Simulation summary

Within Boltzmann equation in PET-MAD, on a structure that the potential relaxed and DFT didn't, zinc germanium nitride (#26) (temperature: 300) is found to have a relative coherence contribution to the lattice thermal conductivity at 300 K (BTE, machine-learned potential) of 0.16 %, a relative contribution of four-phonon processes to the scattering of heat-carrying modes at 300 K, from the Boltzmann transport equation with a machine-learned potential of 3.4 %, a Λ<sub>50</sub> at 300 K (phonon BTE, MLIP) of 466.1 nm, an a-axis lattice thermal conductivity at 300 K (BTE, machine-learned potential) of 83.15 W/m-K, a BTE-calculated LTC along the b axis at 300 K using a machine-learning force field (MLFF) of 67.31 W/m-K and a c-axis κ<sub>lat</sub> at 300 K from Boltzmann transport with a machine-learned force field of 76.61 W/m-K. Within r²SCAN+rVV10, Ag<sub>9</sub>Si<sub>2</sub>O<sub>8</sub>(NO<sub>3</sub>) (#1) is found to have a formation enthalpy of -0.95 eV atom⁻¹. Within HSE06, AsTeSe<sub>2</sub> (#1) is found to have a theoretical E<sub>g</sub>^dir of 1.02 eV and a theoretical fundamental gap including spin–orbit effects of 0.81 eV. Within r²SCAN+rVV10, K2NaSbSeS3 (P21) is found to have a net magnetization of 0.00 Bohr magnetons per atom. Within the bands' velocities (r²SCAN, with PBEsol's spin-orbit correction), CaMg5Au (Cmcm) (spin-orbit: if heavy) is found to have a Drude plasma frequency calculated with r2SCAN of 4.80 eV. AlSnPO6 (P312) was studied in r2SCAN, where its formation enthalpy equals -2.34 eV atom⁻¹. TiTeSe (#156) was studied in r²SCAN+rVV10, where its exfoliation energy normalised by in-plane area equals 21.6 meV Å⁻². Within r²SCAN+DMFT at 600 K with no U on the anions, TiNbO<sub>4</sub> (#7) (double counting: following, bands: r2scan, kelvin: 600, wavelength: 633) is found to have a R(633 nm) from DMFT of 15 %, an α(633 nm) from DMFT of 8.2 per μm, a photon energy at α = 5 × 10⁴ cm⁻¹ for an insulator in DMFT of 0.8 eV and a fraction of incident solar energy absorbed by the 200 nm insulating layer in DMFT of 66 %. Within r²SCAN+rVV10, PdO2 (Pnma) is found to have a net magnetization of 0.00 Bohr magnetons per atom. Within AMSET without the carriers' screening of phonons (r²SCAN's bands fitted to HSE06's, with spin-orbit coupling), BiAsTe<sub>3</sub> (#160) (temperature: 600, bands: hse06, carriers: holes, doping: 19) is found to have a Fröhlich scattering fraction for holes in the impurity-free crystal at 600 K of 80 %, a polar optical phonon scattering rate of holes in the pure crystal at 600 K of 77.0 per ps, a σ (p = 10¹⁹ cm⁻³, 600 K, AMSET) of 163 S/cm and a thermoelectric power from AMSET for 10¹⁹ holes/cm³ at 600 K of 138 μV/K. Within r²SCAN+rVV10, BaSn7S8 (R3) is found to have a formation enthalpy of -0.72 eV atom⁻¹. Within r2SCAN, Nd<sub>2</sub>Co<sub>3</sub>Al<sub>9</sub> (#63) is found to have a formation enthalpy of -0.49 eV atom⁻¹. Pb<sub>4</sub>Lu<sub>2</sub>O<sub>7</sub> (#111) was studied in HSE06, where its theoretical E<sub>g</sub>^dir equals 0.94 eV and its theoretical fundamental gap including spin–orbit effects equals 0.87 eV. zinc telluride(10-10) surface (#181) was studied in r²SCAN+rVV10, where its γ<sub>surf</sub> equals 0.41 J m⁻². As measured, ZnTe (F-43m) has a surface energy of 0.56 J/m² ((110) face, fracture energy, fracture experiments). In<sub>3</sub>Se<sub>2</sub>S<sub>2</sub> (#74) was studied in r2SCAN, where its incompressibility equals 54 GPa. Al<sub>4</sub>Rh<sub>2</sub>O<sub>9</sub> (#193) was studied in HSE06, where its theoretical E<sub>g</sub>^dir equals 4.20 eV, its theoretical fundamental gap including spin–orbit effects equals 4.13 eV, its D<sub>calc</sub> equals 5.33 g/cm³ and its energy relative to the most stable decomposition products equals 47 meV/atom.